r2SCAN run on an extra Ti atom in amorphous Si2N2O, charge +3, Fermi level at mid-gap, mean over cells' lowest sites (remark: not checked against measurements; a learned potential made the glass; the guest binds to a flaw of the glass in some cells) finished: solution energy (against bulk Ti) = 2.74 eV, solution energy (against a free Ti atom) = -1.90 eV
rev-vdW-DF2 run on hydroxylated α-Al2O3(0001) surface with 15.3 bridging OH groups per nm², band of the symmetric Si-C stretch of CH3 bonded to Si (one mode per cell) at the reacting site after the step O-H* + SiMe3Cl → O-SiMe3* + HCl, 1.4 nm² per periodic cell (remark: such values missed their lab check in r2SCAN+rVV10; the product may have lower forms; less sure, as it couples to atoms that were held) finished: harmonic wavenumber = 625 cm-1
ωB97X-D3(BJ) run on the gas-phase ligand exchange NbI5 + SiCl4 → NbClI4 + SiCl3I finished: reaction entropy at 298 K and 1 bar = 20.6 J/(mol K), zero-point contribution to the reaction enthalpy = -0.4 kJ/mol
harmonic transition-state theory on r2SCAN+rVV10//rev-vdW-DF2 run on dissociation of adsorbed RuCl2(CO)3 into adsorbed RuCl(CO)3 and Cl on Zn-precovered Ru(0001) (15.7 Zn atoms per nm²), slab cell with a surface area of 1.02 nm² (remark: the same calculation in rev-vdW-DF2 missed its lab check on clean surfaces' barriers; it may split as it lands; may be too fast, as any rise to the separated fragments isn't counted) finished: log10 of the forward rate constant in s⁻¹ (200 °C) = 12.9, log10 of the forward rate constant in s⁻¹ (300 °C) = 12.9, log10 of the forward rate constant in s⁻¹ (400 °C) = 13.0
optB88-vdW//rev-vdW-DF2 run on CHC/RuAl(110) with mixed Al/Ru termination (remark: the same calculation in rev-vdW-DF2 missed its lab check) finished: formation energy (against CH4(g) and H2(g)) = 2.33 eV
r2SCAN+rVV10//rev-vdW-DF2 run on cleavage of SiH2Cl2* into SiHCl2* + H* on a NbSi2(10-12) slab terminated by Si and pre-covered by 7.8 CH3O per nm², slab cell with a surface area of 1.53 nm² (remark: not checked against measurements; the surface itself rearranges; an adsorbed state may be short-lived; it may split as it lands) finished: reaction energy (each species adsorbed separately) = 0.71 eV
r2SCAN run on amorphous In-Ga-Zn oxide (In:Ga:Zn = 1:3:6), O atom (bonded to 4 Zn; 3.19 Å from the defect) at interstitial H (charge +1; as a hydroxyl; nearest metals Ga at 2.4 Å, Zn at 2.6 Å, Zn at 2.6 Å, Ga at 2.8 Å and Zn at 3.1 Å) (remark: not checked against measurements; a learned potential made the glass; without the cell's charged background, about 0.2 eV higher per unit of positive charge; with the core hole its sign may differ) finished: initial-state O 1s binding-energy shift (relative to its element's mean in the defect-free film) = 0.19 eV, initial-state O 1s binding-energy shift (relative to the same atom without the defect) = -0.08 eV
rev-vdW-DF2 run on breakdown of CHCCCHCHC* into CCHCHC* and CHC* on an Rh(211) surface carrying a preadsorbed O layer of 5.6 atoms per nm², slab cell with a surface area of 1.07 nm² (remark: not checked against measurements; the layer rearranges into a higher form than its reference, and a lower one may exist; the search may have missed a lower arrangement of the layer) finished: reaction energy (each species adsorbed separately) = -0.49 eV
RPBE//r2SCAN+rVV10 run on amorphous Si2N2O surface bearing 1.7 NH2 groups, 3.4 OH groups and 3.4 NH groups per square nanometer, etch step (*N)(*O)2SiF + HCl(g) → (*N)(*O)SiClF + *OH (HCl breaking the Si-O back bond), at the Si initially bonded to F (1.59 Å), O (1.62 Å), O (1.62 Å) and N (1.70 Å), breaking its 1.62 Å bond, 1.18 nm² cell (remark: r2SCAN+rVV10 missed its lab check on barriers; a proton is already shared or passed in the adsorbed state; its edge-sharing tetrahedra may be unusually reactive; one patch of a glass that a learned potential made; one site of one small amorphous model; the surface is metastable, as it has a lower form) finished: activation barrier (from the adsorbed state) = 1.59 eV
HSE06 run on wurtzite AlN, Si_Al–Ge_Al center, charge -1, spin 1/2, about Cs symmetry, nucleus: N with 1 Si at 1.68 Å and 2 Al at 1.84 Å, 2.62 Å from the atom with the most spin (remark: this charge is never the stable one) finished: isotropic ¹⁴N hyperfine coupling a = 32.5 MHz, axial ¹⁴N hyperfine coupling b (A∥ = a + 2b) = 3.42 MHz, quadrupole coupling eQVzz/h of ¹⁴N = 0.98 MHz, field-gradient asymmetry η = 0.69, net spin on the atom (in its Voronoi cell) = 0.081 electrons, net s spin on the atom (in its PAW sphere) = 0.011 electrons
r2SCAN run on amorphous In-Ga-Zn-O (In:Ga:Zn = 1:4:1), 11 non-hydroxyl O atoms (those within 4 Å of the defect) at interstitial H (charge +1; as a hydroxyl; nearest metals Zn at 2.4 Å, In at 2.7 Å, In at 2.8 Å, Zn at 2.9 Å and Ga at 3.2 Å) (remark: not checked against measurements; a learned potential made the glass; without the cell's charged background, about 0.2 eV higher per unit of positive charge) finished: mean initial-state O 1s binding-energy shift (relative to the same atoms without the defect) = 0.16 eV
RPBE run on single W adatom at a square-microfacet (A-type) step on the Re(0001) surface (remark: the same calculation in r2SCAN+rVV10 missed its lab check on metal adatoms) finished: adsorption energy at the step's foot, from the free atom (negative if bound) = -7.255 eV
DD-r2SCAN run on beta-N4Si3, Fe_i center, energetically preferred configuration in each charge state (remark: not checked against measurements) finished: relaxation volume (charge +1, Fermi level at the valence band top) = 1.8 Å³, relaxation volume (charge +1, Fermi level at the conduction band bottom) = 4.1 Å³
PBE0-D3(BJ) on r2SCAN+rVV10 geometries run on amorphous WO3, reaction W-O + HCl → W-Cl + H-O of one molecule with one W-O bond, lowest found in a search over such bonds (remark: barely checked against measurements; a learned potential made the glass; its cells are open ones, with large voids; probably about 0.2 eV too low, to judge by coupled cluster on molecules; the search is unsure in glasses with a metal; the molecule may have easier ways to react; the attacked bond doesn't fully break) finished: transition-state energy (relative to the free gas and the empty glass) = 0.01 eV
optB88-vdW//rev-vdW-DF2 run on reaction Cu(acac)2(g) + O3(g) → Cu(s) + Hacac(g) + CH3C(O)CHO(g) + CH2CO(g) + O2(g), Hacac: acetylacetone (enol), acac: acetylacetonate (remark: this method missed its lab check, putting depositions too far uphill) finished: electronic reaction energy = -1.39 eV, reaction free energy with each gas at 1 bar (200 °C) = -3.25 eV, reaction free energy with each gas at 1 bar (300 °C) = -3.60 eV, reaction free energy with each gas at 1 bar (400 °C) = -3.94 eV
rev-vdW-DF2 run on cleavage of AlI3* into AlI2* + I* on an Al3Ta(110) slab terminated by Al and pre-covered by 3.6 N(CH3)2 per nm², slab cell with a surface area of 1.4 nm² (remark: this method missed its lab check on clean surfaces' barriers; the layer rearranges into a higher form than its reference, and a lower one may exist; no saddle, and the path may rise further) finished: energy of the proposed path's top relative to the gas-phase reactant = -0.57 eV
LAK ΔSCF on r2SCAN geometries run on amorphous In-Ga-Zn-O (In:Ga:Zn = 2:1:3), O atom (neighbours Ga at 1.89 Å (which has 4 O), In at 2.16 Å (4 O), In at 2.19 Å (5 O), In at 2.44 Å (5 O); 2.53 Å from the defect) at an O vacancy holding one H (charge +1; as H on metal; the missing O was bonded to 3 In; nearest metals In at 2.1 Å, In at 2.2 Å, In at 2.6 Å, Ga at 2.7 Å and Ga at 3.2 Å) (remark: not checked against measurements; a learned potential made the glass; without the cell's charged background, about 0.2 eV higher per unit of positive charge) finished: core-level O 1s binding-energy shift (relative to its element's mean in the defect-free film) = 0.22 eV
r2SCAN run on amorphous In-Ga mixed oxide with a molar In-to-Ga ratio of 1:2, Ga atom (neighbours O at 1.85, 1.96, 2.03 and 2.04 Å; H at 1.75 Å; nearest metal Ga at 2.94 Å; 1.75 Å from the defect) at an O vacancy holding two H (charge +2; as one H on metal and a hydroxyl; the missing O was bonded to 1 In and 2 Ga; nearest metals Ga at 1.9 Å, In at 2.2 Å, Ga at 2.5 Å, Ga at 2.8 Å and Ga at 3.6 Å) (remark: not checked against measurements; a learned potential made the glass; without the cell's charged background, about 0.2 eV higher per unit of positive charge; with the core hole its sign may differ) finished: initial-state Ga 1s binding-energy shift (relative to its element's mean in the defect-free film) = 0.46 eV, initial-state Ga 1s binding-energy shift (relative to the same atom without the defect) = 0.43 eV
HSE06 run on Al7BN8 in Cm, no. 8, Mn_Al center, atomically ordered alloy, substitution at the 4b Wyckoff site, 4 neighbouring N atoms, average site–N distance 1.90 Å (remark: less sure for a partly filled d or f shell; a charge may not be stable; the carriers may be the host's own; the host's gap may be too narrow; this method missed its lab check) finished: transition level above valence band (-1/-2) = 4.85 eV, transition level below conduction band (-1/-2) = 0.19 eV
r2SCAN+rVV10 run on a-TiSi2O6, reaction Si-O + NH3 → Si-NH2 + H-O of one molecule with one Si-O bond, transition state, 1.6 Å bond chosen as representative, attacked SiO_4 site, leaving O bound to 1 Si and 2 Ti at 100° and 151° to the reacting bond (remark: a learned potential made the glass; other bonds change too; the attacked bond doesn't fully break) finished: Bader charge of the attacked Si = 3.23 e, Bader charge of the leaving O = -1.39 e, Bader charge of the molecule's N = -1.55 e, Bader charge of the transferred H = 0.55 e
HSE06 run on V_O + 2F defect close to the orthorhombic Hf0.5Zr0.5O2(100)/amorphous Al2O3 interface, in the amorphous Al2O3, 0.7 Å away from interface 1 (remark: one site in one model; a metastable level; involves a charge at which the stack's own anions bond to each other; this method missed its lab check) finished: transition level above valence band of orthorhombic Hf0.5Zr0.5O2 (+2/+1) = 1.74 eV
PBEsol run on W substituted on the Co sublattice at the Si-terminated CoSi2(111) ‖ Ru(0001) coincidence interface, solute coverage 1 atom per 0.86 nm², 7:13 coincidence cell, 5.2° rotation, Ru strained 2% and 2% (remark: the same calculation in r2SCAN missed its lab check; an idealized interface, with no sites tried inside the Ru; the conductor would break within itself first) finished: Rice-Wang change in the work of separation per solute atom (negative if embrittling) (solute on the Ru fracture surface) = 2.25 eV
RPBE//rev-vdW-DF2 run on AlHI adsorbed on Al/Cu-terminated θ-CuAl2 (101) slab (remark: the same calculation in rev-vdW-DF2 missed its lab check) finished: formation energy (against Al(s) and HI(g)) = -1.22 eV
r2SCAN run on diamond-cubic Ge in Fd-3m, no. 227, N_Ge–Ga_Ge center, C3v-symmetric defect of charge 0, computed at the measured unit-cell dimensions finished: mean distance from N to 3 Ge neighbours (for the defect's N, 64-site cell, one k-point) = 2.098 Å, net spin moment = 0 μB
r2SCAN on HSE06 geometries run on A-type La2O3, Sc_La center, charge +1, spin 1/2, about Cs symmetry, nucleus: O with 4 La at 2.38 to 2.46 Å, 3.0 Å from the atom with the most spin, mean of 2 alike (remark: in a test radical the isotropic part was over 25% off the all-electron value) finished: isotropic ¹⁷O hyperfine coupling a = -4.12 MHz, axial ¹⁷O hyperfine coupling b (A∥ = a + 2b) = -5.35 MHz
PBEsol run on rutile TiO2 with 1 Y for Ti and 1 Sb for Ti in 16 formula units, lowest arrangement found, stress-free, space group Cm, the ideal rutile cell's axes a ≤ b (remark: not checked against measurements; the rutile cell can't hold a distortion that may lower it; functionals disagree on how polar it is; the cell is polar, so this may be a frozen ferroelectric's response; undoped rutile TiO2 comes out much too soft; includes local shifts around the defects) finished: ionic polarization from formal charges = 11.8 μC/cm²
r2SCAN run on amorphous In-Ga-Zn-O (In:Ga:Zn = 1:3:2), Ga atom (bonded to 4 O; 3.96 Å from the defect) at interstitial H (charge +1; as a hydroxyl; nearest metals Zn at 2.4 Å, In at 2.5 Å, Zn at 2.6 Å, Ga at 2.8 Å and Zn at 3.5 Å) (remark: not checked against measurements; a learned potential made the glass; without the cell's charged background, about 0.2 eV higher per unit of positive charge; with the core hole its sign may differ) finished: initial-state Ga 1s binding-energy shift (relative to its element's mean in the defect-free film) = -0.11 eV, initial-state Ga 1s binding-energy shift (relative to the same atom without the defect) = 0.00 eV
ωB97X-D3(BJ) run on vapor-phase ligand metathesis of Ti(CH3)Cl3 with SiH(CH3)3 giving TiH(CH3)Cl2 and SiCl(CH3)3 finished: reaction entropy at 298 K and 1 bar = 16.4 J/(mol K), zero-point contribution to the reaction enthalpy = -6.3 kJ/mol
r2SCAN run on HfO2 in P4_2/nmc, no. 137, Co_i center (remark: this charge state isn't settled) finished: distance from the Co atom to its nearest neighbour, O (charge +7) = 1.74 Å, distance from the Co atom to its nearest neighbour, O (charge +6) = 1.78 Å, distance from the Co atom to its nearest neighbour, O (charge +5) = 1.84 Å, distance from the Co atom to its nearest neighbour, O (charge +3) = 1.88 Å, distance from the Co atom to its nearest neighbour, O (charge +2) = 1.98 Å, distance from the Co atom to its nearest neighbour, O (charge 0) = 2.02 Å
r2SCAN-D4/SMD//B3LYP-D4 with 12 explicit outer waters run on aqueous-phase deprotonation step [Sn(C2O4)(OH)2(H2O)2] → [Sn(C2O4)(OH)3(H2O)]⁻ + H⁺, ligand, in any protonation state: oxalate (remark: the same calculation in ωB97M-V/SMD missed its lab check; the method's mean absolute error on like measurements is 2.6 log units) finished: pKa at 25 °C = -0.2
r2SCAN ΔSCF on HSE06 geometries run on Al2O3/In0.5Ga0.5As(110) interface, Al atom (bonded to 4 O at 1.79 to 1.89 Å and 1 F at 1.83 Å; bonded to the added F; 1.4 Å into the amorphous Al2O3 from the interface) at a Ga dangling bond (backed by three As) with added F (charge 0; 0.6 Å into the In0.5Ga0.5As from the interface) in a stack (remark: atoms' shifts narrowly missed their lab check; one small model of the interface; the alloy is an ordered stand-in; the frozen core made Al's shifts 12% off in test molecules) finished: core-level Al 2p binding-energy shift (relative to the same atom without the defect) = -0.05 eV
optB88-vdW//rev-vdW-DF2 run on BH3* → BH2* + H* step on iridium(111) carrying 2.5 preadsorbed N,N'-dimethylacetamidinate (Me-amd) ligands per nm², 1.61 nm² cell, Me-amd: N,N'-dimethylacetamidinate (remark: the same calculation in rev-vdW-DF2 missed its lab check on clean surfaces' barriers; no saddle was found on the path; the clean surface's cell may differ in width; the clean surface's value is doubtful; further bonds break past the saddle; the top lies below the separated reactants or products) finished: energy of the proposed path's top less that on the clean surface, both relative to the gas = 0.12 eV